DFT results

## In2Ga2AsSb3 (Pmm2, No. 25), (100) biaxial strain, ε = -1%
r2SCAN results
longest Ga bond length in the first coordination shell: 2.662 Å
strain along the (100) plane normal: 0.697 %

## GaIn4P2As3 (Imm2, No. 44), (001) biaxial strain, ε = +1%
r2SCAN results
longest Ga bond length in the first coordination shell: 2.502 Å
strain along the (001) plane normal: -1.047 %

## monoclinic Ga2S3, -0.5% uniaxial deformation along [010]
HSE06 results
longest Ga bond length in the first coordination shell: 2.336 Å
average strain perpendicular to the loading direction: 0.106 %

## InGa3AsSb3 (Cm, No. 8), P = 6 GPa
r2SCAN results
longest Ga bond length in the first coordination shell: 2.860 Å
dilatation ΔV/V: -8.294 %

## ordered Ga0.2Al0.8N (Imm2, No. 44), -0.5% uniaxial deformation along [100]
r2SCAN results
longest Ga bond length in the first coordination shell: 1.955 Å
average strain perpendicular to the loading direction: 0.114 %

## Fe2Al3Ga (C2), -0.5% biaxial strain in the (001) plane
r2SCAN results
longest Ga bond length in the first coordination shell: 2.660 Å
strain along the (001) plane normal: 0.235 %

## ScGaAl2N4 (Cmmm, No. 65), P = 4 GPa
r2SCAN results
longest Ga bond length in the first coordination shell: 2.069 Å
dilatation ΔV/V: -1.548 %

## In2GaAlSe4 (C2), +3% biaxial strain in the (001) plane
r2SCAN results
longest Ga bond length in the first coordination shell: 2.423 Å
strain along the (001) plane normal: -4.315 %

## InGaAsSb (Pmm2, No. 25), -4.5% uniaxial deformation along [100]
r2SCAN results
longest Ga bond length in the first coordination shell: 2.643 Å
average strain perpendicular to the loading direction: 1.176 %

## InGa2P2Sb (Imm2)
HSE06 results
longest Ga bond length in the first coordination shell: 2.599 Å

## Pd4InGaAl4 (C2/m), -1% uniaxial strain along [001]
r2SCAN results
longest Ga bond length in the first coordination shell: 2.602 Å
average strain perpendicular to the loading direction: 0.308 %

## Mn4GaAl (Cmmm), -1.2% biaxial strain in the (001) plane
r2SCAN results
longest Ga bond length in the first coordination shell: 2.812 Å
strain along the (001) plane normal: 0.781 %

## SrCa2Ga4 (Immm), +3.6% biaxial strain in the (001) plane, other dimensions held
r2SCAN results
remark: doubtful: two programs disagree under PBEsol
longest Ga bond length in the first coordination shell: 2.573 Å

## ordered Ga0.25Al0.75N (Amm2, No. 38), +2% uniaxial deformation along [100]
r2SCAN results
longest Ga bond length in the first coordination shell: 1.951 Å
average strain perpendicular to the loading direction: -0.490 %

## AlInGa2N2As2 (Pm), +1.5% biaxial strain in the (001) plane
r2SCAN results
longest Ga bond length in the first coordination shell: 2.037 Å
strain along the (001) plane normal: -1.073 %

## Li3Sc3Ag3Al2Ga (Imm2, No. 44), (001) biaxial strain, ε = +1%
r2SCAN results
longest Ga bond length in the first coordination shell: 2.825 Å
strain along the (001) plane normal: -1.039 %